Relaxed structures from a DFT study of these cases:
- a regular As-As bond with added S near the interface of Al2O3 on As-terminated In0.5Ga0.5As(001)
- a regular As-As bond near the interface of Al2O3 on As-terminated In0.5Ga0.5As(001)

They can include metastable forms and reference structures, such as a clean host or a free molecule. Learned potentials proposed many of the starting structures, and made any amorphous part.

A periodic cell (Al58As56Ga24H4In24O81S, charge -1, net moment 1 μB), relaxed in r2SCAN:
248
Lattice="11.849 0 0 0 11.7451 0 -0.5169 -0.4714 31.2563" pbc="T T T"
As 0.936 0.757 0.238
As 7.967 2.116 0.206
As 4.167 4.737 0.204
As 8.132 7.753 0.268
As 10.676 4.877 0.398
H 5.27 5.77 0.377
As 0.7 6.537 0.472
As 9.618 9.718 0.631
As 3.496 9.396 0.663
In -0.022 2.796 1.552
In 5.823 8.746 1.554
Ga 2.675 11.514 1.607
Ga 8.545 0.041 1.714
In 5.753 2.976 1.655
Ga 2.646 5.754 1.884
Ga 9.033 5.967 1.864
In 11.724 8.642 1.862
As 4.138 1.349 2.996
As 10.101 1.423 3.085
As 7.411 4.445 3.097
As 4.209 7.222 3.171
As 7.282 10.214 3.192
As 1.446 4.154 3.28
As 1.413 10.17 3.291
As 10.172 7.324 3.501
In 5.681 -0.043 4.62
Ga 8.712 2.864 4.555
In 11.605 11.661 4.646
Ga 2.877 2.765 4.654
In 5.742 5.748 4.673
Ga 2.829 8.678 4.652
Ga 8.683 8.791 4.744
In 11.749 5.679 4.762
As 1.441 1.341 6.094
As 7.344 1.401 6.055
As 4.194 4.24 6.144
As 10.046 4.263 6.13
As 1.481 7.227 6.144
As 7.318 7.262 6.129
As 4.141 10.195 6.113
As 10.063 10.22 6.18
Ga 2.775 -0.109 7.591
Ga 8.69 -0.049 7.572
In 5.79 2.809 7.626
In 11.699 2.819 7.574
Ga 2.823 5.747 7.573
Ga 8.702 5.786 7.573
In 5.738 8.736 7.595
In 11.693 8.7 7.594
As 10.084 1.365 9.03
As 1.427 4.326 9.028
As 4.17 7.214 9.029
As 10.066 7.242 9.049
As 7.339 10.219 9.03
As 4.153 1.349 9.063
As 7.358 4.327 9.066
As 1.429 10.181 9.067
In 11.662 -0.095 10.532
Ga 8.748 2.846 10.486
Ga 2.793 2.868 10.485
In 5.732 5.77 10.549
In 11.658 5.761 10.525
Ga 2.816 8.68 10.48
Ga 8.69 8.743 10.495
In 5.76 -0.103 10.551
As 1.4 1.45 11.932
As 1.421 7.259 11.937
As 7.366 1.422 11.956
As 10.098 4.248 11.99
As 4.139 4.29 12.014
As 7.328 7.267 11.969
As 4.202 10.097 11.96
As 10.034 10.204 11.978
Ga 2.81 -0.078 13.24
Ga 8.674 5.733 13.362
Ga 2.726 5.778 13.428
In -0.186 8.722 13.395
Ga 8.725 0.005 13.457
In 5.788 2.841 13.494
In -0.149 2.846 13.566
In 5.786 8.688 13.565
As 1.34 10.392 14.686
As 4.196 1.223 14.773
As 10.122 7.099 14.757
As 4.062 7.202 14.93
As 7.47 10.218 14.928
As 10.082 1.394 15.046
As 1.444 4.355 15.018
As 7.331 4.389 14.958
Ga 2.703 8.924 16.068
Ga 2.9 2.704 16.238
Ga 9.043 8.734 16.214
In 5.695 -0.245 16.409
In -0.129 -0.107 16.535
Ga 8.714 2.967 16.457
In 5.62 5.735 16.507
In 11.534 5.717 16.508
As 7.169 7.663 17.407
As 0.769 7.974 17.383
H 8.478 0.345 17.725
As 4.591 3.604 17.731
As 3.608 10.508 17.655
As 7.348 1.36 17.758
As 1.271 1.797 17.784
As 10.759 9.534 17.864
As 9.926 4.449 18.204
H 1.246 7.812 18.809
S 4.186 9.048 19.275
Al 2.971 3.927 19.427
Al -0.133 3.591 19.741
Al 6.254 7.966 19.679
O 1.383 4.655 19.781
O 9.55 11.373 19.789
Al 8.59 5.858 19.91
O 6.783 6.137 19.902
Al 1.579 1.04 20.121
Al 7.424 1.623 20.213
O 6.914 9.509 20.209
O 4.492 0.322 20.284
O -0.049 1.835 20.265
O 9.315 7.377 20.268
O 9.093 2.211 20.536
Al 10.33 0.914 20.576
O 3.795 5.103 20.608
Al 8.287 10.524 20.587
Al 5.502 10.688 20.627
O 2.758 2.467 20.694
O 6.088 2.718 20.738
Al 4.496 1.902 20.828
O 7.073 0.055 20.971
Al 5.405 5.779 20.997
Al 2.079 5.787 21.079
O 1.292 -0.231 21.26
O 5.292 7.506 21.271
O 11.065 3.907 21.461
O 8.624 4.924 21.491
O 2.564 7.43 21.5
Al 9.965 8.147 21.648
O 0.328 6.379 21.671
Al 9.322 3.333 21.923
O -0.242 8.897 21.905
O 9.147 9.747 21.928
Al 3.97 8.395 22.089
O 4.715 10.064 22.142
O 10.508 0.567 22.333
O 6.216 5.085 22.446
Al 0.737 10.363 22.394
O 4.411 2.603 22.544
Al 6.189 3.284 22.487
O 1.906 4.682 22.515
Al 1.068 7.796 22.466
Al 0.102 4.927 22.587
O 7.809 2.523 22.666
Al 2.687 3.139 22.725
Al 7.925 5.847 22.868
O 9.245 7.112 22.987
O 2.037 9.348 23.046
Al 11.409 1.745 23.323
O 1.248 2.296 23.304
Al 9.783 10.722 23.253
O 10.145 2.964 23.581
Al 4.83 10.975 23.655
O 5.924 0.737 23.805
O 4.048 7.708 23.797
O -0.37 10.652 23.872
O 8.516 -0.065 24.036
Al 7.538 1.403 23.998
O 3.563 0.501 24.172
O 1.182 7.328 24.186
O 6.101 3.174 24.339
O 8.344 4.796 24.321
O 11.432 5.13 24.308
O 7.064 6.924 24.316
Al 4.649 1.947 24.449
O 6.158 9.975 24.431
O 3.19 3.273 24.62
Al 8.796 7.627 24.637
Al 2.587 8.548 24.635
O 9.072 9.351 24.586
Al 9.961 4.224 24.842
Al 5.356 7.168 24.82
O 3.782 9.956 24.928
O -0.074 1.376 25.044
Al 7.748 10.387 25.007
Al 6.681 4.7 25.054
Al 1.518 2.358 25.209
O 5.071 5.466 25.296
Al 0.793 6.032 25.343
Al -0.112 -0.324 25.431
Al 3.04 -0.308 25.717
O 7.94 1.649 25.779
Al 3.578 4.588 25.805
O 2.457 5.876 25.964
O 9.561 6.913 25.993
Al 5.336 9.836 26.044
O 1.377 10.72 25.991
O 0.973 3.664 26.235
O 2.449 1.288 26.309
O 4.942 1.987 26.279
O 9.884 3.42 26.41
O 5.344 8.075 26.356
O 2.251 8.416 26.391
O 10.324 -0.021 26.503
Al 9.569 1.628 26.574
O 7.13 10.246 26.647
Al 6.585 2.363 26.687
O 6.864 4.126 26.706
O 0.292 6.659 26.949
O 4.447 11.124 26.921
Al 10.588 7.517 27.253
O 11.157 9.21 27.297
Al 1.147 9.527 27.391
Al 3.514 2.019 27.544
O 3.485 3.836 27.462
Al 2.149 6.946 27.504
Al 1.123 3.64 27.974
Al 10.626 10.782 28.016
Al 5.219 7.601 28.078
Al 9.707 3.695 28.25
O 9.403 1.917 28.346
Al 6.779 4.837 28.313
O 3.848 6.509 28.271
Al 7.693 10.01 28.309
O 6.914 2.013 28.361
O 8.409 8.458 28.415
O 0.461 11.096 28.416
O 6.608 6.568 28.45
O 1.852 2.114 28.635
O 11.36 4.092 28.665
O 1.696 5.273 28.713
O 1.772 8.413 28.717
Al 4.763 11.22 28.68
O 8.482 4.886 28.751
O 4.716 9.142 28.813
O 9.058 11.106 28.751
O 4.46 1.334 28.925
O 10.336 6.745 28.854
Al 3.635 4.87 28.975
Al 8.448 6.841 29.107
O 6.554 11.173 29.056
Al 8.02 0.82 29.175
O 5.444 4.085 29.182
O 2.978 11.025 29.196
Al -0.078 5.724 29.32
Al 1.554 0.447 29.358
Al 3.069 9.261 29.604
Al 5.711 2.349 29.654
H 9.527 9.425 30.457

A periodic cell (Al58As56Ga24H4In24O81S, charge +2), relaxed in r2SCAN:
248
Lattice="11.849 0 0 0 11.7451 0 -0.5169 -0.4714 31.2563" pbc="T T T"
As 7.969 2.102 0.208
As 4.132 4.72 0.178
As 0.596 6.519 0.23
As 8.289 7.79 0.204
As 0.924 0.705 0.284
As 10.621 4.815 0.303
H 5.215 5.765 0.392
As 9.718 9.787 0.604
As 3.744 9.507 0.946
In 6.209 8.89 1.412
In -0.026 2.819 1.541
In 5.701 2.968 1.583
Ga 8.588 0.09 1.71
Ga 2.46 5.767 1.665
Ga 9.084 5.935 1.832
In 11.744 8.564 1.788
Ga 2.557 11.616 1.851
As 3.868 7.603 2.656
As 4.143 1.396 3.034
As 7.373 4.472 2.981
As 10.076 1.514 3.076
As 1.426 4.226 3.232
As 7.37 10.298 3.24
As 1.247 10.187 3.323
As 10.169 7.331 3.464
In 5.666 -0.025 4.64
Ga 2.856 2.847 4.62
Ga 8.662 2.922 4.556
In 5.871 5.822 4.623
Ga 2.713 8.761 4.63
In 11.523 0.032 4.679
Ga 8.749 8.836 4.744
In 11.721 5.696 4.756
As 7.317 1.445 6.039
As 4.175 4.397 6.024
As 1.445 1.399 6.061
As 10.01 4.293 6.116
As 1.454 7.253 6.116
As 7.314 7.369 6.111
As 4.103 10.205 6.073
As 10.065 10.269 6.204
Ga 2.759 -0.079 7.569
Ga 8.653 -0.016 7.582
In 11.668 2.834 7.56
In 5.76 2.906 7.565
Ga 2.799 5.805 7.567
Ga 8.67 5.808 7.567
In 11.688 8.729 7.603
In 5.68 8.779 7.607
As 4.143 1.407 9.001
As 10.062 1.384 9.019
As 1.411 4.341 8.983
As 4.144 7.233 9.034
As 10.03 7.269 9.021
As 7.299 10.248 9.019
As 7.325 4.366 9.053
As 1.431 10.2 9.055
In 5.734 -0.052 10.538
In 11.644 -0.095 10.508
Ga 2.77 2.881 10.459
Ga 8.721 2.864 10.47
In 11.608 5.744 10.48
Ga 2.772 8.673 10.501
Ga 8.638 8.75 10.488
In 5.702 5.793 10.566
As 1.381 1.452 11.898
As 1.363 7.193 11.919
As 4.191 10.099 11.927
As 10.011 10.203 11.933
As 7.361 1.449 11.951
As 10.071 4.246 11.985
As 4.108 4.289 12.004
As 7.298 7.274 11.988
Ga 2.777 -0.103 13.187
In 11.541 8.615 13.338
Ga 8.721 -0.004 13.43
Ga 2.67 5.722 13.449
Ga 8.641 5.716 13.375
In -0.169 2.823 13.545
In 5.789 2.884 13.486
In 5.738 8.696 13.594
As 1.264 10.295 14.535
As 4.194 1.21 14.696
As 10.024 7.078 14.821
As 4 7.152 14.913
As 7.516 10.199 14.874
As 7.311 4.401 15.007
As 10.1 1.383 15.071
As 1.416 4.223 15.097
Ga 2.539 8.829 15.965
In 5.838 -0.14 16.277
Ga 2.922 2.539 16.295
Ga 8.836 8.572 16.395
In -0.224 11.39 16.411
Ga 8.719 2.96 16.474
In 11.512 5.683 16.482
In 5.605 5.771 16.579
As 6.599 8.073 17.266
As 0.706 7.93 17.398
As 3.699 10.48 17.427
As 1.981 0.578 17.713
As 4.556 3.571 17.745
H 8.489 0.363 17.754
As 7.366 1.382 17.798
As 10.672 9.447 17.902
As 9.946 4.454 18.232
H 1.265 7.779 18.794
S 3.971 9.31 19.295
Al 3.002 3.98 19.453
Al 6.246 7.991 19.649
O 1.37 4.642 19.787
O 9.55 11.416 19.771
O 0.02 1.871 19.925
Al -0.186 3.681 19.863
Al 8.615 5.864 19.946
O 6.828 6.186 19.948
Al 1.634 1.006 20.119
O 9.361 7.378 20.246
O 6.875 9.543 20.208
O 4.494 0.371 20.304
Al 7.443 1.661 20.263
Al 10.392 0.964 20.487
O 9.132 2.252 20.538
O 2.75 2.465 20.544
O 3.792 5.137 20.617
Al 8.277 10.556 20.556
Al 5.482 10.731 20.633
O 6.091 2.764 20.737
Al 4.485 1.965 20.784
O 7.078 0.083 20.982
Al 5.41 5.823 20.991
Al 2.064 5.791 21.107
O 5.194 7.557 21.165
O 1.245 -0.155 21.33
O 8.673 4.918 21.529
O 2.518 7.436 21.525
O 11.135 3.794 21.593
Al 9.962 8.164 21.635
O 0.305 6.332 21.742
O -0.237 8.891 21.908
O 9.153 9.773 21.889
Al 9.318 3.309 21.982
Al 3.92 8.412 22.113
O 4.694 10.069 22.144
O 10.549 0.651 22.269
O 6.212 5.12 22.448
Al 0.745 10.358 22.399
O 4.374 2.63 22.519
Al 6.162 3.311 22.485
Al 1.032 7.781 22.513
O 1.949 4.711 22.562
O 7.784 2.528 22.653
Al 0.144 4.895 22.698
Al 2.711 3.189 22.869
Al 7.926 5.85 22.883
O 9.231 7.128 22.969
O 2.041 9.339 23.066
Al 9.792 10.771 23.189
Al 11.412 1.779 23.341
O 1.247 2.355 23.353
O 10.105 2.951 23.662
Al 4.823 10.974 23.654
O 5.924 0.735 23.792
O 4.035 7.7 23.816
O -0.385 10.668 23.84
O 8.527 -0.05 23.998
Al 7.539 1.406 23.985
O 3.562 0.485 24.208
O 6.073 3.175 24.334
O 7.067 6.952 24.331
O 1.115 7.377 24.267
O 8.319 4.806 24.355
O 11.442 5.111 24.404
O 6.149 9.981 24.433
Al 4.664 1.916 24.473
Al 8.811 7.646 24.617
O 9.08 9.367 24.575
O 3.214 3.249 24.679
Al 2.574 8.552 24.674
Al 5.361 7.18 24.836
Al 9.933 4.233 24.901
O -0.055 1.333 25.037
O 3.786 9.939 24.954
Al 7.754 10.398 24.969
Al 6.652 4.684 25.075
Al 1.513 2.302 25.267
O 5.052 5.48 25.325
Al -0.11 -0.365 25.419
Al 0.701 6.114 25.454
Al 3.035 -0.35 25.749
O 7.961 1.633 25.77
Al 3.556 4.591 25.839
O 9.665 6.93 25.928
O 2.381 5.84 26.003
O 1.369 10.653 25.993
Al 5.348 9.837 26.053
O 4.978 1.877 26.29
O 0.986 3.556 26.33
O 2.457 1.229 26.361
O 5.354 8.083 26.392
O 10.375 -0.014 26.543
O 9.865 3.417 26.459
O 2.263 8.367 26.452
Al 9.586 1.624 26.585
O 7.151 10.27 26.625
Al 6.606 2.309 26.695
O 6.828 4.082 26.719
O 4.391 11.01 27.027
O 0.253 6.636 27.175
Al 10.353 7.671 27.343
O 11.189 9.239 27.366
Al 1.175 9.484 27.443
O 3.565 3.775 27.456
Al 3.563 1.96 27.554
Al 2.208 6.898 27.553
Al 1.135 3.54 28.052
Al 5.23 7.565 28.095
Al 10.72 10.836 28.062
O 8.559 8.387 28.19
Al 7.783 9.965 28.242
Al 9.716 3.661 28.304
Al 6.77 4.797 28.32
O 3.889 6.446 28.272
O 6.938 1.931 28.362
O 9.43 1.873 28.376
O 6.635 6.548 28.456
O 0.58 11.068 28.472
O 1.926 2.054 28.722
O -0.474 4.087 28.662
O 1.77 5.193 28.696
O 8.463 4.843 28.756
O 1.82 8.362 28.803
Al 4.799 11.129 28.768
O 9.116 11.058 28.769
O 4.491 1.252 28.947
O 10.251 6.715 28.852
Al 3.654 4.798 28.967
Al -0.037 5.815 28.958
O 4.733 9.028 28.967
Al 8.435 6.79 29.058
O 6.609 11.052 29.075
Al 8.059 0.765 29.184
O 5.469 4.028 29.215
Al 1.653 0.395 29.467
O 3.075 10.923 29.487
Al 5.74 2.288 29.646
Al 3.103 9.135 29.734
H 9.617 9.494 30.428

A periodic cell (Al58As56Ga24H4In24O81S), relaxed in r2SCAN:
248
Lattice="11.849 0 0 0 11.7451 0 -0.5169 -0.4714 31.2563" pbc="T T T"
As 0.926 0.728 0.225
As 4.137 4.706 0.203
As 7.958 2.084 0.251
As 8.117 7.733 0.262
As 10.638 4.819 0.4
H 5.242 5.73 0.41
As 0.661 6.485 0.493
As 3.468 9.344 0.635
As 9.6 9.694 0.641
In 11.799 2.746 1.559
In 5.793 8.711 1.55
Ga 2.648 11.458 1.599
Ga 8.522 0 1.737
In 5.72 2.932 1.672
Ga 2.617 5.703 1.894
Ga 9.001 5.926 1.858
In 11.691 8.596 1.876
As 4.106 1.295 3
As 10.082 1.375 3.103
As 7.382 4.405 3.105
As 4.182 7.177 3.169
As 7.254 10.165 3.2
As 1.416 4.102 3.289
As 1.392 10.119 3.294
As 10.135 7.275 3.508
Ga 8.685 2.819 4.56
In 5.654 11.655 4.625
Ga 2.848 2.709 4.66
In 5.71 5.705 4.678
Ga 2.806 8.623 4.655
In 11.584 11.605 4.653
In 11.718 5.63 4.762
Ga 8.65 8.741 4.753
As 1.422 1.276 6.107
As 7.323 1.349 6.062
As 4.168 4.186 6.148
As 10.019 4.213 6.138
As 1.456 7.169 6.149
As 7.284 7.213 6.143
As 4.124 10.135 6.117
As 10.039 10.166 6.188
Ga 8.669 -0.1 7.578
In 5.765 2.755 7.626
In 11.672 2.758 7.568
Ga 2.793 5.683 7.577
Ga 8.67 5.734 7.573
In 11.666 8.639 7.592
In 5.713 8.688 7.616
Ga 2.758 11.562 7.593
As 10.06 1.315 9.043
As 1.405 4.247 9.035
As 4.13 7.161 9.038
As 4.143 1.271 9.062
As 7.33 4.275 9.072
As 10.039 7.182 9.052
As 1.407 10.109 9.074
As 7.329 10.166 9.052
In 11.651 -0.153 10.52
Ga 2.772 2.767 10.472
Ga 8.722 2.802 10.49
In 5.702 5.723 10.54
In 11.617 5.678 10.506
Ga 2.765 8.597 10.505
Ga 8.684 8.688 10.508
In 5.757 -0.15 10.571
As 1.385 1.366 11.955
As 7.369 1.384 11.987
As 4.122 4.196 11.98
As 10.074 4.185 12.017
As 1.359 7.145 11.956
As 7.312 7.206 11.971
As 4.181 10.03 11.952
As 10.056 10.145 11.994
Ga 2.803 -0.17 13.254
Ga 8.759 -0.042 13.449
Ga 2.659 5.602 13.383
Ga 8.658 5.688 13.371
In -0.214 8.629 13.438
In 5.792 2.829 13.503
In 5.761 8.63 13.544
In -0.178 2.758 13.571
As 4.111 1.271 14.749
As 1.385 10.251 14.726
As 4.03 7.012 14.805
As 9.978 7.115 14.831
As 7.416 10.255 14.876
As 7.325 4.386 15.015
As 10.126 1.308 15.126
As 1.377 4.238 15.083
Ga 2.725 8.69 16.019
In 5.731 -0.022 16.312
Ga 8.816 8.75 16.285
Ga 2.749 2.55 16.389
Ga 8.722 2.928 16.447
In 5.514 5.663 16.533
In 11.512 5.746 16.453
In -0.059 -0.241 16.607
As 4.727 9.482 17.349
As 0.758 7.934 17.438
As 6.658 7.875 17.463
As 4.538 3.515 17.736
H 8.446 0.35 17.776
As 2.139 0.611 17.757
As 7.359 1.406 17.815
As 10.671 9.444 17.9
As 9.99 4.501 18.241
H 1.193 7.701 18.866
Al 3.01 3.979 19.445
S 3.887 9.482 19.357
O 9.603 -0.26 19.755
O 1.408 4.689 19.755
O 6.873 5.9 19.806
Al -0.154 3.75 19.866
Al 6.904 7.86 19.927
O 0.003 1.963 19.956
Al 8.628 5.718 19.971
Al 1.598 1.069 20.08
O 6.935 9.629 20.124
Al 7.444 1.751 20.275
O 4.526 0.435 20.377
O 8.772 7.492 20.392
Al 10.406 1.044 20.497
O 9.135 2.333 20.524
Al 8.292 10.686 20.527
O 2.746 2.534 20.645
O 3.834 5.176 20.568
Al 5.488 10.756 20.574
O 6.094 2.853 20.732
Al 4.496 2.028 20.815
Al 5.496 5.744 20.9
O 7.092 0.166 20.96
Al 2.134 5.853 21.064
O 5.543 7.493 21.185
O 1.142 -0.097 21.281
O 2.641 7.502 21.472
O 11.151 3.877 21.588
O 8.746 4.967 21.599
O 0.379 6.408 21.607
Al 9.84 8.262 21.657
O -0.31 8.911 21.847
O 9.107 9.877 21.886
Al 9.347 3.33 22.015
Al 4.17 8.343 21.986
O 4.766 10.054 22.104
O 10.503 0.749 22.28
O 6.261 5.137 22.43
Al 1.082 7.869 22.406
Al 0.657 10.421 22.369
O 4.412 2.703 22.534
Al 6.188 3.348 22.497
O 1.976 4.773 22.516
O 7.8 2.55 22.642
Al 0.176 5.009 22.634
Al 2.71 3.224 22.794
Al 7.934 5.911 22.924
O 9.282 7.179 22.989
O 1.927 9.421 23.047
Al 9.736 10.853 23.219
Al 11.416 1.842 23.349
O 1.246 2.418 23.332
Al 4.825 11.005 23.613
O 10.109 3.008 23.677
O 4.111 7.745 23.722
O 5.907 0.78 23.78
O 11.412 10.747 23.822
O 8.495 0.035 24.035
Al 7.496 1.49 24.03
O 3.552 0.54 24.144
O 1.23 7.316 24.105
O 6.133 3.18 24.338
O -0.401 5.181 24.326
O 7.098 7.051 24.26
O 8.331 4.862 24.383
O 6.16 10.039 24.414
Al 4.65 1.964 24.463
O 9.07 9.445 24.543
O 3.222 3.313 24.644
Al 8.815 7.724 24.633
Al 2.601 8.588 24.56
Al 5.394 7.207 24.789
Al 9.967 4.3 24.907
O 3.782 9.988 24.877
O -0.045 1.407 25.038
Al 7.743 10.464 24.998
Al 6.692 4.671 25.115
Al 1.522 2.39 25.236
O 5.115 5.5 25.281
Al 0.821 6.098 25.33
Al -0.133 -0.289 25.408
Al 3.032 -0.285 25.688
O 7.918 1.68 25.821
Al 3.611 4.63 25.825
O 1.362 10.751 25.942
O 2.478 5.907 25.952
O 9.582 6.973 25.968
Al 5.335 9.866 26.017
O 2.464 1.31 26.308
O 4.953 1.995 26.284
O 0.978 3.688 26.258
O 5.343 8.105 26.329
O 2.247 8.445 26.324
O 10.319 0.03 26.498
O 9.873 3.465 26.458
Al 9.551 1.671 26.608
O 7.134 10.269 26.633
Al 6.575 2.354 26.768
O 6.838 4.118 26.759
O 0.307 6.711 26.924
O 4.432 11.133 26.901
Al 10.596 7.555 27.252
O 11.158 9.252 27.274
Al 1.151 9.559 27.343
O 3.516 3.865 27.467
Al 2.163 6.991 27.479
Al 3.515 2.044 27.554
Al 1.119 3.663 27.994
Al 10.638 10.823 28.008
Al 5.225 7.628 28.057
Al 9.708 3.715 28.311
O 3.852 6.535 28.255
Al 7.707 10.026 28.293
O 9.399 1.937 28.38
O 6.917 2.036 28.434
Al 6.773 4.859 28.356
O 6.609 6.593 28.434
O 8.426 8.473 28.395
O 0.481 11.131 28.383
O 1.865 2.139 28.64
O 11.367 4.113 28.695
O 1.7 5.303 28.711
O 1.788 8.452 28.666
Al 4.768 11.233 28.665
O 8.481 4.919 28.771
O 10.354 6.765 28.845
O 4.721 9.166 28.794
O 9.068 11.121 28.751
O 4.469 1.35 28.92
Al 3.631 4.902 28.984
O 6.562 11.185 29.041
Al 8.456 6.863 29.106
Al 8.019 0.819 29.216
O 5.44 4.111 29.224
O 2.992 11.047 29.202
Al -0.065 5.747 29.338
Al 1.564 0.462 29.358
Al 3.074 9.282 29.588
Al 5.688 2.37 29.708
H 9.512 9.418 30.47

A periodic cell (Al58As56Ga24H4In24O81S, charge -1, net moment 1 μB), relaxed in r2SCAN:
248
Lattice="11.849 0 0 0 11.7451 0 -0.5169 -0.4714 31.2563" pbc="T T T"
As 4.059 4.76 0.16
As 0.958 0.679 0.264
As 8.167 7.678 0.286
As 8.418 1.865 0.385
As 10.647 4.751 0.413
H 5.255 5.666 0.398
As 0.646 6.445 0.498
As 3.541 9.36 0.65
As 9.695 9.6 0.647
In 5.939 2.758 1.313
In 5.867 8.696 1.543
In 11.803 2.686 1.587
Ga 2.74 11.478 1.622
Ga 8.736 11.638 1.789
Ga 2.635 5.729 1.872
Ga 9.03 5.849 1.883
In 11.765 8.553 1.888
As 4.253 1.329 2.91
As 7.395 4.276 3.006
As 10.212 1.298 3.228
As 4.242 7.162 3.156
As 7.346 10.127 3.207
As 1.474 4.083 3.261
As 1.471 10.089 3.29
As 10.187 7.228 3.502
Ga 8.738 2.782 4.537
Ga 2.957 2.699 4.584
In 5.784 5.631 4.589
Ga 2.883 8.604 4.645
In 5.721 11.648 4.565
In -0.07 5.592 4.747
Ga 8.708 8.693 4.748
In 11.717 11.548 4.731
As 7.376 1.318 6.049
As 1.551 1.275 6.097
As 4.234 4.173 6.116
As 10.065 4.189 6.121
As 1.514 7.147 6.128
As 7.329 7.152 6.101
As 4.201 10.132 6.089
As 10.097 10.118 6.194
In -0.112 2.729 7.516
Ga 2.852 5.661 7.542
Ga 8.722 5.712 7.546
In 5.82 2.736 7.592
In -0.123 8.602 7.582
In 5.774 8.652 7.56
Ga 2.85 11.552 7.579
Ga 8.727 11.618 7.554
As 10.12 1.301 9.012
As 1.454 4.227 8.999
As 7.379 4.258 9.048
As 4.183 7.149 9.005
As 10.082 7.16 9.037
As 1.47 10.096 9.044
As 7.376 10.135 9.017
As 4.209 1.266 9.056
Ga 2.817 2.758 10.442
Ga 8.776 2.79 10.452
In 11.66 5.649 10.467
In 5.748 5.711 10.505
Ga 2.815 8.582 10.469
Ga 8.73 8.674 10.477
In -0.139 11.579 10.481
In 5.82 11.576 10.535
As 1.423 1.367 11.928
As 4.156 4.196 11.95
As 1.397 7.125 11.912
As 7.354 7.193 11.945
As 4.225 10.028 11.915
As 7.416 1.378 11.951
As 10.113 4.175 11.994
As 10.099 10.143 11.952
Ga 2.846 -0.172 13.21
Ga 8.691 5.674 13.348
Ga 8.817 -0.031 13.403
Ga 2.672 5.581 13.353
In -0.182 8.61 13.377
In 5.83 2.829 13.454
In 5.797 8.625 13.497
In -0.142 2.757 13.55
As 4.139 1.285 14.712
As 4.033 7.021 14.744
As 1.395 10.26 14.651
As 10.025 7.105 14.794
As 7.468 10.261 14.812
As 7.352 4.37 14.99
As 10.141 1.329 15.103
As 1.399 4.229 15.084
Ga 2.709 8.695 15.941
In 5.83 0.048 16.226
Ga 8.883 8.767 16.225
Ga 2.789 2.533 16.384
In -0.046 -0.239 16.533
Ga 8.764 2.957 16.468
In 5.517 5.671 16.451
In 11.51 5.728 16.46
As 4.776 9.54 17.141
As 6.677 7.914 17.319
As 0.769 7.945 17.399
As 2.132 0.582 17.734
As 4.54 3.567 17.731
H 8.48 0.357 17.779
As 7.393 1.412 17.818
As 10.699 9.474 17.849
As 9.927 4.527 18.231
H 1.225 7.756 18.828
S 4.147 9.245 19.245
Al 2.991 4 19.441
Al 6.208 8.029 19.741
O 9.586 -0.278 19.775
O 1.37 4.695 19.761
Al -0.205 3.761 19.851
O 6.809 6.214 19.923
Al 1.565 1.079 20.044
O -0.034 1.967 19.952
Al 8.602 5.911 19.988
O 6.928 9.574 20.199
O 4.54 0.4 20.321
Al 7.424 1.709 20.291
O 9.312 7.445 20.282
Al 10.376 1.038 20.513
O 9.101 2.318 20.542
O 2.738 2.509 20.538
O 3.791 5.192 20.583
Al 8.318 10.602 20.556
Al 5.536 10.775 20.642
O 6.066 2.8 20.741
Al 4.455 1.99 20.802
O 7.107 0.113 20.985
Al 5.417 5.827 21.001
Al 2.078 5.862 21.067
O 1.179 -0.079 21.286
O 5.279 7.551 21.292
O 2.562 7.518 21.47
O 11.092 3.904 21.569
O 8.641 4.991 21.569
O 0.332 6.424 21.652
Al 9.951 8.228 21.665
O -0.247 8.962 21.883
O 9.156 9.844 21.915
Al 9.288 3.372 21.996
Al 3.973 8.427 22.143
O 4.699 10.101 22.123
O 10.507 0.745 22.29
Al 1.059 7.873 22.441
Al 0.706 10.447 22.392
O 4.349 2.704 22.513
Al 6.141 3.346 22.49
O 1.933 4.789 22.527
O 6.198 5.141 22.452
Al 0.121 5.008 22.639
O 7.764 2.568 22.662
Al 2.693 3.271 22.874
Al 7.891 5.935 22.933
O 9.259 7.187 23.001
O 2.015 9.424 23.036
Al 9.737 10.846 23.245
O 1.216 2.451 23.35
Al 11.381 1.864 23.356
Al 4.794 11.035 23.647
O 10.076 3.039 23.661
O 5.875 0.8 23.79
O 4.029 7.741 23.82
O 11.432 10.755 23.84
O 8.488 0.067 24.045
Al 7.461 1.512 24.06
O 3.526 0.567 24.179
O 7.058 7.097 24.236
O 1.168 7.389 24.153
O 6.08 3.188 24.33
O 11.406 5.204 24.33
O 8.278 4.877 24.396
O 6.138 10.071 24.427
Al 4.63 1.982 24.511
Al 8.777 7.755 24.627
Al 2.56 8.612 24.641
O 9.052 9.478 24.563
O 3.208 3.347 24.672
Al 5.372 7.216 24.821
Al 9.924 4.317 24.909
O 3.759 10.012 24.91
O -0.079 1.426 25.042
Al 7.724 10.499 25.016
Al 6.658 4.635 25.152
Al 1.47 2.412 25.258
O 5.104 5.51 25.328
Al 0.772 6.124 25.34
Al -0.153 -0.269 25.429
Al 3.009 -0.259 25.723
O 7.839 1.665 25.878
Al 3.574 4.671 25.861
O 2.435 5.944 25.945
O 9.524 7.008 25.977
Al 5.321 9.893 26.041
O 1.343 10.771 25.966
O 2.425 1.341 26.319
O 4.923 2.038 26.33
O 0.929 3.725 26.253
O 5.335 8.132 26.342
O 9.826 3.47 26.45
O 2.219 8.481 26.387
O 10.286 0.052 26.499
Al 9.495 1.68 26.624
O 7.107 10.3 26.647
O 6.823 4.092 26.795
Al 6.535 2.334 26.905
O 0.255 6.753 26.912
O 4.419 11.172 26.911
Al 10.549 7.585 27.256
O 11.122 9.28 27.286
Al 1.114 9.594 27.394
O 3.42 3.902 27.49
Al 2.1 7.011 27.512
Al 3.448 2.084 27.579
Al 1.088 3.711 27.992
Al 10.594 10.845 28.016
Al 5.193 7.653 28.066
O 3.806 6.578 28.237
Al 9.667 3.732 28.319
Al 7.664 10.057 28.316
O 9.341 1.962 28.378
Al 6.735 4.881 28.373
O 6.574 6.615 28.439
O 8.373 8.498 28.414
O 0.434 11.165 28.391
O 6.853 2.089 28.607
O 1.798 2.167 28.644
O 11.327 4.144 28.682
O 1.633 5.378 28.686
O 1.73 8.474 28.713
O 9.03 11.139 28.747
Al 4.727 11.266 28.68
O 8.446 4.941 28.779
O 10.314 6.794 28.848
O 4.688 9.195 28.788
O 4.401 1.375 28.916
Al 3.581 4.971 29.013
Al 8.419 6.885 29.12
O 6.516 11.217 29.061
O 5.357 4.179 29.19
O 2.944 11.057 29.186
Al 8.004 0.834 29.299
Al 1.524 0.486 29.38
Al -0.118 5.771 29.357
Al 3.047 9.297 29.604
Al 5.514 2.459 29.795
H 9.567 9.375 30.472
